DFT-r2SCAN predicts that InB₄P₃As₂ (R3m) (1.5 GPa) has a cell volume per atom of 15 A^3/atom.